First-principles data

According to GGA-PBEsol, GaNbC2 in P63mc (remark: doubtful: the gap is so narrow that the bands may be inverted) has an average electron effective mass of 0.34 m_0.